First-principles data

formula	symmetry	functional	remark	formation energy per atom [eV atom⁻¹]
hexagonal Mo3WTe8	P-6m2, hexagonal	rev-vdW-DF2	-	-0.21
monoclinic NbBiSb2O10	Pm, monoclinic	SevenNet-l3i5 (machine-learned potential)	-	-1.35
monoclinic AlGaIn2N4	Cm, monoclinic	PBE+D2	doubtful: it includes the strain energy of another functional's geometry	-0.47
rhombohedral SnMgN2	R3m, rhombohedral	DFT-LDA	-	-0.47